Calculated properties

TaI3 adsorbed on Si-terminated TaSi2(10-12) by detailed balance with unit sticking on rev-vdW-DF2 (remark: this method missed its lab check on binding energies; the surface itself rearranges) → log10 of the desorption rate constant in s⁻¹ at 200 °C -34.9, log10 of the desorption rate constant in s⁻¹ at 300 °C -25.5, log10 of the desorption rate constant in s⁻¹ at 400 °C -19.0
otherwise H-covered Si(001)-(2×1) with SB steps (nonrebonded), reaction SnH4(g) → SnH3* + H* (dissociative adsorption) at two neighbouring atoms of a step's edge (bare Si and bare Si), 4.73 nm² surface cell by r2SCAN+rVV10 → change in the pre-reaction adsorption energy on including ZPE 0.02 eV, zero-point correction to ΔE$_{rxn}$, from the separated reactants to the product 0.08 eV
amorphous Al2O3 with 7.2 OH per nm², reaction Mo(cht)(CO)3 → Mo(cht)(CO)2* + CO (Mo(cht)(CO)3 = tricarbonyl(cycloheptatriene)molybdenum) at a full inhibitor layer of aniline (bound by aniline + OH* → C6H6N* + H2O; 4.5 per nm²), 1.11 nm² cell, gas at 10 Pa by transition-state theory on rev-vdW-DF2//r2SCAN+rVV10 (remark: not checked against measurements; a structure isn't fully relaxed; from a constrained structure, not a true saddle; one patch of a glass that a learned potential made; other bonds change too; the final products' energy is unknown; the slab has a lower form; with estimated vibrations) → log10 of the net rate per site in s⁻¹ at 150 °C, ignoring competing reactions -103.0, log10 of the net rate per site in s⁻¹ at 250 °C, ignoring competing reactions -83.8, log10 of the net rate per site in s⁻¹ at 350 °C, ignoring competing reactions -70.7
2H-molybdenum(IV) selenide, arsenic on the molybdenum site by G₀W₀@r2SCAN + r2SCAN+rVV10 relaxation energies (remark: not converged with the cell's size; not checked against measurements) → acceptor level (-1/0) above E$_{v}$ 0.57 eV
amorphous phase of In-Ga-Zn-O with 3:1:1 cation stoichiometry, O atom (bonded to 2 In and 1 Ga; 2.99 Å from the defect) at an O vacancy (charge +2; the missing O was bonded to 2 In and 2 Zn; nearest metals In at 2.2 Å, In at 2.3 Å, Zn at 2.4 Å, Zn at 2.8 Å and Zn at 3.0 Å) by LAK on r2SCAN geometries (remark: such values missed their lab check; a learned potential made the glass) → electric quadrupole coupling constant C_Q of the O-17 nucleus 2.65 MHz
amorphous InGaZnO4 of low density (5.53 g/cm³), O atom (bonded to 3 In and 1 Zn; 3.27 Å from the defect) at an O vacancy holding two H (charge +2; as one H on metal and a hydroxyl; the missing O was bonded to 1 In, 1 Ga and 1 Zn; nearest metals Zn at 1.9 Å, In at 2.1 Å, Ga at 2.7 Å, Zn at 3.4 Å and Zn at 3.4 Å) by r²SCAN (remark: not checked against measurements; a learned potential made the glass; without the cell's charged background, about 0.2 eV higher per unit of positive charge; with the core hole its sign may differ) → O 1s binding energy shift without final-state effects, relative to the O average in the defect-free film -0.10 eV, defect-induced initial-state shift in the O 1s binding energy of the same atom 0.17 eV
a single Ir adatom at an A step (with a square microfacet), with Ta in every second site of its edge, of Ir(111) by r2SCAN+rVV10 (remark: this method missed its lab check on barriers; the added element's arrangement is assumed) → upper-terrace diffusion barrier (hopping) 0.462 eV, hop barrier for an adatom attached at the step's foot, moving along the step 1.364 eV, E$_{hop}$ for descent over the step (from the upper edge) 0.595 eV, Ehrlich-Schwoebel (ES) barrier, hopping mechanism, as descent saddle minus terrace saddle -0.769 eV, step-descent barrier by exchange, from the upper step edge 0.510 eV, Ehrlich–Schwoebel barrier for exchange (step-descent saddle energy minus terrace saddle energy) -0.855 eV
polar orthorhombic (Pca21) HfO2 with In on 3.12% of the cation sites and Ta on 3.12% of the cation sites, stress-free, one quasi-random Hf30InTaO64 cell, single domain, axis 1 the long one and 3 along the polarization as counted from fluorite by r²SCAN (remark: not checked against measurements) → piezo coefficient d33 -1.6 pm/V, piezo coefficient d31 -4.3 pm/V, piezo coefficient d32 -1.6 pm/V, piezo coefficient d15 -3.4 pm/V, piezo coefficient d24 6.5 pm/V, d33,f piezo coefficient of a clamped thin film (c-axis direction) -3.20 pm/V